PBEsol+D3(BJ) predicts that a 2D sheet of Ga$_2$SeTe (P3m1) (2 layers thick) has an energy of cleavage of 0.52 J m⁻². HSE06+D3 predicts that a 2D sheet of S$_4$Se$_2$Sn$_3$ (R3) (1-layer slab) has an energy of cleavage of 0.21 J m⁻². MACE-MPA-0+D3(BJ) (machine-learned potential) predicts that a sheet of MgPt3O8 (R-3m) (1 layer) has an energy of cleavage of 0.36 J m⁻². r2SCAN+D3(BJ) gives a 2D sheet of copper molybdenum bromide (Cu$_2$MoBr$_6$) (R$\bar{3}$) (2 layers thick) an energy of cleavage of 0.31 J m⁻². MACE-MPA-0+D3(BJ) (machine-learned potential) predicts that a 2D sheet of 6H-lead iodide (P3m1) (1-layer slab) has an energy of cleavage of 0.19 J m⁻². r2SCAN+D3(BJ) predicts that a 2D sheet of Hf$_2$S$_4$Se$_2$Ta (C2/m) (1-layer slab) has an energy of cleavage of 0.36 J m⁻². PET-OMat-S+D3(BJ) (machine-learned potential) gives a 2D sheet of Se$_6$Sn$_2$Te (C2/m) (2 layers thick) an energy of cleavage of 0.38 J m⁻². r2SCAN+rVV10 gives a 2D sheet of CrS$_6$Sb$_2$ (C2/m) (1-layer slab) an energy of cleavage of 0.29 J m⁻². rVV10 gives a 2D sheet of GeSeTe$_3$Zr (Cmc2$_1$) (2 layers thick) an energy of cleavage of 0.46 J m⁻². rVV10 gives a 2D sheet of Hf$_3$S$_2$Se$_8$Zr$_2$ (Cm) (2 layers thick) an energy of cleavage of 0.41 J m⁻². r2SCAN+rVV10 gives a 2D sheet of zirconium rhenium selenide (ZrReSe$_4$) (C2/m) (2 layers thick) (remark: doubtful: the cells may differ in a second way, such as a distortion that only some of them made, so their differences needn't come from the stated change) an energy of cleavage of 0.35 J m⁻². r2SCAN+D3(BJ) predicts that a 2D sheet of Cl$_2$GeY$_2$ (R$\bar{3}$m) (2 layers thick) has an energy of cleavage of 0.22 J m⁻². rVV10 gives a sheet of Ga2SeS (Pmn21) (2 layers) an energy of cleavage of 0.32 J m⁻². rVV10 predicts that a 2D sheet of TiS$_2$ (titanium disulfide) (P6$_3$mc) (3 layers thick) has an energy of cleavage of 0.42 J m⁻². r2SCAN+rVV10 predicts that a sheet of FePd2O6 (P-31m) (1 layer) (remark: doubtful) has an energy of cleavage of 0.46 J m⁻². MACE-MPA-0+D3(BJ) (machine-learned potential) gives a sheet of ScAgP2Se6 (P-31c) (3 layers) an energy of cleavage of 0.40 J m⁻².